We ran MS2 on bcc Cs (remark: from a calculation that gave no moduli) and found that its stiffness matrix element C11 is 2.2 GPa, its stiffness matrix element C12 is 1.8 GPa, its stiffness matrix element C13 is 1.8 GPa and its stiffness matrix element C33 is 2.2 GPa. When it is measured, the C11 is 2.47 GPa (bcc, single crystal, 78 K) and the C12 is 2.06 GPa (cubic, single crystal, 78 K).